Simulation summary

## Co6Mn5Si (Immm), (001) in-plane biaxial strain of +4.5%
PBEsol results
remark: doubtful
average DOS within approximately ±0.4 eV of the Fermi level: 0.782 states/eV per atom
ΔE vs. the undeformed cell: 54.07 meV atom⁻¹

## ZrTeSe (P1)
BLYP results
average DOS within approximately ±0.4 eV of the Fermi level: 0.328 states/eV per atom

## Zn4Cu2Sc8MgLi (P2/m)
PBEsol results
average DOS within approximately ±0.4 eV of the Fermi level: 0.975 states/eV per atom

## PtNiGe2 (Pm), -1.2% biaxial strain in the (100) plane
r2SCAN results
average DOS within approximately ±0.4 eV of the Fermi level: 0.310 states/eV per atom
ΔE vs. the undeformed cell: 3.341 meV atom⁻¹
mean in-plane stress (negative in compression): -2.932 GPa

## TiHf3Se5Te3 (P3m1), +2.4% [1-100] uniaxial strain
r2SCAN+rVV10 results
average DOS within approximately ±0.4 eV of the Fermi level: 0.268 states/eV per atom

## CaMg5ZnCu (C2)
PBEsol results
average DOS within approximately ±0.4 eV of the Fermi level: 0.461 states/eV per atom

## W3NbSe7Te (P3m1), +1.5% [1-100] uniaxial strain
GFN1-xTB (tight binding) results
average DOS within approximately ±0.4 eV of the Fermi level: 0.367 states/eV per atom

## In2Ir (Fddd), (001) in-plane biaxial strain of +3%
vdW-DF3-opt1 results
average DOS within approximately ±0.4 eV of the Fermi level: 0.561 states/eV per atom
ΔE vs. the undeformed cell: 21.48 meV atom⁻¹
mean in-plane stress (negative in compression): 5.420 GPa

## Ga3ZnAu2 (Pn-3m)
optB88-vdW results
remark: doubtful
average DOS within approximately ±0.4 eV of the Fermi level: 0.347 states/eV per atom

## 4H(b)-tantalum diselenide, (10-10) in-plane biaxial strain of +1.2%
r2SCAN+D3(BJ) results
average DOS within approximately ±0.4 eV of the Fermi level: 0.537 states/eV per atom
ΔE vs. the undeformed cell: 1.923 meV atom⁻¹
mean in-plane stress (negative in compression): 1.218 GPa

## HfVNi4 (Pmmn)
HISS results
average DOS within approximately ±0.4 eV of the Fermi level: 0.311 states/eV per atom

## Sn2Ni2Pd7Sb (P-3m1), at a pressure of 12 GPa
r2SCAN results
average DOS within approximately ±0.4 eV of the Fermi level: 0.458 states/eV per atom

## Ta7BaO9 (P4/mmm)
PBEsol results
average DOS within approximately ±0.4 eV of the Fermi level: 0.219 states/eV per atom

## PtAl2Fe9 (P-3m1)
HSE06 results
average DOS within approximately ±0.4 eV of the Fermi level: 0.455 states/eV per atom
spin polarization ratio near the Fermi energy: -45.60 %
highest spin moment of any atom: 3.163 μB

## ZrRuSi (Pnma), on the lattice of TiRuSi
r2SCAN results
average DOS within approximately ±0.4 eV of the Fermi level: 0.419 states/eV per atom

## Mo3VSe5Te3 (P3m1)
optB88-vdW results
average DOS within approximately ±0.4 eV of the Fermi level: 0.658 states/eV per atom
spin polarization ratio near the Fermi energy: 12.08 %
highest spin moment of any atom: 1.164 μB